Calculated properties

Crystal  Symmetry  Case  Functional  Remark  Result
amorphous In$_2$O$_3$  -  In atom (bonded to 6 O; 2.34 Å from the defect) at interstitial H (charge -1; as a hydroxyl; nearest metals In at 2.3 Å, In at 2.7 Å, In at 2.7 Å, In at 2.8 Å and In at 3.1 Å)  r2SCAN  not checked against measurements; a learned potential made the glass; it may ionize in a larger cell; metals trap two of the electrons, and in HSE06 such forms are almost never as stable as charge +1; includes a lasting rearrangement of the glass; without the cell's charged background, about 0.2 eV higher per unit of positive charge; with the core hole its sign may differ  In 1s binding energy shift in the initial-state approximation, relative to the In mean in the pristine film 0.26 eV; In 1s BE shift (initial state only, same atom, defective minus pristine) -0.11 eV
clean (10$\bar{1}$0) surface of AlN  -  C atom (in C2H5Zn; bonded to 3 H and C) of the adsorbed product of the step ZnEt2 → ZnEt* + Et*, adsorbed at an areal density of 1.08/nm²  r2SCAN+rVV10  the product may have lower forms  d$_{min}$(C–H) 1.09 Å; length of the longest carbon–hydrogen bond 1.11 Å; internuclear distance of the carbon-carbon bond 1.54 Å; height along the surface normal, measured from the adsorbate-free slab's topmost heavy atom 2.5 Å
pristine monoclinic HfO$_2$($\bar{1}$11)  -  C atom (bonded to 3 H and C; one of 6 alike) of intact adsorbed SiH2(NHtBu)2, adsorbed at an areal density of 0.76/nm²  r2SCAN ΔSCF on r2SCAN+rVV10 geometries  not checked against measurements; at best metastable, as a reacted form is lower  core-level C 1s binding-energy shift (relative to C bonded to 3 H and C in gaseous SiH2(NHtBu)2) -0.22 eV; initial-state part of the C 1s shift (relative to C bonded to 3 H and C in gaseous SiH2(NHtBu)2) 0.76 eV; final-state (screening) part of the C 1s shift (relative to C bonded to 3 H and C in gaseous SiH2(NHtBu)2) -0.98 eV
Mg at the Σ5 (310)[001] symmetric tilt grain boundary in fcc Rh  -  one solute atom per 0.91 nm²  r2SCAN  only its sign was checked against measurements  Rice-Wang ΔW$_{sep}$ per solute, most favorable free-surface site on either side of the fracture (< 0 embrittling) -0.69 eV; change in work of separation per unit area (solute at its most stable site on either fracture surface) -0.12 J m⁻²
the reaction CHC(O)CHC(CH)O* + O* → CHC(O)CC(CH)O* + OH* on Ir(100)  -  -  rev-vdW-DF2  not checked against measurements  energy change of the surface reaction, each species adsorbed on its own -0.42 eV
amorphous mixed oxide of indium, gallium and zinc in the atomic proportions 1:4:1  -  Zn atom (bonded to 4 O; 3.73 Å from the defect) at an O vacancy (charge 0; the missing O was bonded to 3 Ga; nearest metals Ga at 1.2 Å, Ga at 1.7 Å, Ga at 3.0 Å, Zn at 3.1 Å and Ga at 3.5 Å)  r2SCAN  not checked against measurements; a learned potential made the glass; with the core hole its sign may differ  Zn 1s binding energy shift in the initial-state approximation, relative to the Zn mean in the pristine film -0.09 eV; Zn 1s BE shift (initial state only, same atom, defective minus pristine) 0.03 eV
GaN (wurtzite), Ca content 8.33% and Nb content 4.17% of cation sites  -  zero external stress, random alloy modelled by one Ga$_{42}$Ca$_4$Nb$_2$N$_{48}$ SQS, no domain walls  PBEsol  the same calculation in r2SCAN+rVV10 missed its lab check  d$_{33}$ 4.9 pm/V; d$_{31}$ -2.3 pm/V; d$_{15}$ -3.7 pm/V; thin-film piezoelectric coefficient d33,f along c, substrate-clamped 3.30 pm/V
initially bare Ag(111), after adsorbing 3.5 O per nm²  -  0.86 nm² cell  r2SCAN+rVV10  from a provisional projection  avg. O-Ag ICOHP (fcc hollow, added O bonded to 3 Ag) -2.01 eV; avg. O-Ag ICOBI bond order (fcc hollow, added O bonded to 3 Ag) 0.30
amorphous mixed oxide of indium, gallium and zinc in the atomic proportions 3:2:1  -  metal atom (of those within 4 Å) whose 1s level changes most at interstitial H (charge +1)  HSE06 on r2SCAN geometries  such values missed their lab check; a learned potential made the glass; some sites include a lasting rearrangement of the glass  maximum absolute ⁷¹Ga quadrupolar coupling constant C_Q among 16 sites where that atom is Ga 30.1 MHz; standard deviation (1σ) of the magnitude of the ⁷¹Ga quadrupolar coupling constant C_Q over 16 sites where that atom is Ga 5.5 MHz; average absolute C_Q of ⁷¹Ga, 12 sites with 4 O neighbours 20.4 MHz; average absolute C_Q of ⁷¹Ga, 4 sites with 5 O neighbours 18.5 MHz
gas-phase ligand-exchange reaction Rh(CH$_2$CHCH$_2$)(CO)$_2$ + GeH$_4$ → RhH(CO)$_2$ + GeH$_3$CH$_2$CHCH$_2$  -  -  transition-state theory with Eckart tunneling on r2SCAN-D4//ωB97X-D3(BJ)  not checked against measurements  log10 of the high-pressure-limit rate constant (cm³ molecule⁻¹ s⁻¹) at 100 °C -26.1; log10 of the high-pressure-limit rate constant (cm³ molecule⁻¹ s⁻¹) at 200 °C -21.9; log10 of the high-pressure-limit rate constant (cm³ molecule⁻¹ s⁻¹) at 300 °C -19.5; log10 of the high-pressure-limit rate constant (cm³ molecule⁻¹ s⁻¹) at 400 °C -18.5
gas-phase formation of SnCl$_4$ and CH$_4$ from Sn(CH$_3$)Cl$_3$ and HCl by protonolysis  -  -  transition-state theory with Eckart tunneling on PW6B95-D3(BJ)//ωB97X-D3(BJ)  the same calculation in ωB97M-V missed its lab check on rates  log10 of the high-pressure-limit rate constant (cm³ molecule⁻¹ s⁻¹) at 100 °C -33.4; log10 of the high-pressure-limit rate constant (cm³ molecule⁻¹ s⁻¹) at 200 °C -29.3; log10 of the high-pressure-limit rate constant (cm³ molecule⁻¹ s⁻¹) at 300 °C -26.5; log10 of the high-pressure-limit rate constant (cm³ molecule⁻¹ s⁻¹) at 400 °C -24.5
hydroxylated wurtzite ZnO(0001), with 5.6 bridging OH per nm²  -  Sn atom (in C2H7O3Sn; bonded to 3 O, and to 2 O of the surface) of the adsorbed product of the step O-Sn(OMe)3* + H2O → O-Sn(OH)(OMe)2* + MeOH (earlier: Sn(OMe)4 monomer binds at O-H and loses OMe as MeOH), coverage 0.92 per nm²  HSE06 ΔSCF on r2SCAN+rVV10 geometries  its lab check passed, but had no case like this; the slab has an unscreened polarization field; the slab's own field lowers the top's lines by roughly 0.2 eV against the substrate's; its calibration, in a metal, may not carry over; the product may have lower forms  Sn 3d5/2 core-level binding energy (CLBE, from the surface's pre-adsorption vacuum level, aligned to one measured peak) 489.90 eV
PtAl$_2$  Fm$\bar{3}$m  I bound to the Al vacancy, I coordination: 4 Pt + 6 Al, incl. E$_f$ of the Al vacancy, μ_I from I2(g), μ_Al from elemental Al  RPBE on rescaled r2SCAN geometries  not checked against measurements  dissolution energy neglecting zero-point vibrations 3.10 eV; energy of solution corrected for zero-point vibrations using r2SCAN frequencies 3.12 eV
amorphous mixed oxide of indium, gallium and zinc in the atomic proportions 1:3:6  -  O atom (bonded to 1 Ga and 3 Zn; 2.74 Å from the defect) at an O vacancy (charge 0; the missing O was bonded to 1 Ga and 3 Zn; nearest metals Ga at 1.4 Å, Zn at 1.7 Å, Zn at 1.8 Å, Zn at 2.5 Å and Zn at 3.5 Å)  r2SCAN  such values missed their lab check; a learned potential made the glass  ¹⁷O NMR quadrupolar coupling parameter C_Q -3.02 MHz; quadrupole asymmetry parameter η 0.68
wet-etch reaction in which NH$_2$O⁻(aq) breaks the Si-Si bond of silicon native oxide modeled as a SiH(OSiH$_3$)$_2$-SiH$_3$ cluster  -  3 added explicit waters, c(etchant) = 1 mol/L, along the associative path  LC-ωPBE-D3(BJ)/SMD//B3LYP-D4  this method missed its lab check  reactant-complex free energy at 25 °C, referenced to the free reactants 30.2 kJ mol⁻¹; Gibbs free energy at 25 °C of adduct intermediate Int1 referenced to the infinitely separated reactants -13.2 kJ mol⁻¹; G(TS2) − G(separated reactants) for the Si–Si bond-breaking step at 25 °C 20.9 kJ mol⁻¹; ΔG(separated reactants → Int2) at 25 °C, with the bond cleaved and a new substituent on the central atom 13.0 kJ mol⁻¹; Gibbs energy ΔG of transition state 3 (hydrogen transfer step) with respect to infinitely separated reactants at 25 °C 30.2 kJ mol⁻¹; relative free energy of the product complex (PC) at 25 °C, with the sum of the isolated reactants set to zero -107.2 kJ mol⁻¹
product complex of the gas-phase protolysis Rh(MeCp)(chd) + N2H4 → Rh(NH2NH)(chd) + MeCpH  -  singlet; MeCpH: 1-methylcyclopentadiene, chd: 1,3-cyclohexadiene  PW6B95-D3(BJ)//ωB97X-D3(BJ)  not checked against measurements  enthalpy change from the free reactants at 298 K 103.4 kJ mol⁻¹